DFT results

Ru(CH3C(O)CHC(CH2)O)* on Ru(0001) by rev-vdW-DF2 (remark: this method missed its lab check) -> E_form using solid Ru and CH4, H2O and H2 gases as references 5.01 eV